| Crystal | Space group | System | Method | Remark | Surface energy [J m⁻²] |
|---|---|---|---|---|---|
| Mg4In4Sn | I4/mmm | (001) surface, 4.4 Å film | HSEsol | doubtful: it includes the strain energy of another functional's geometry | 0.65 |
| NiNbGe2 | P4/nmm | (100) surface, 11.0 Å film | HSE12s | doubtful: it includes the strain energy of another functional's geometry | 1.93 |
| CaZn | Pm-3m | (110) surface plane, 5.1 Å film | SevenNet-0 (machine-learned potential) | - | 0.44 |
| Ta8Pt | I4/mmm | (100) surface plane, 4.8 Å film | PET-OMat-S (machine-learned potential) | - | 2.87 |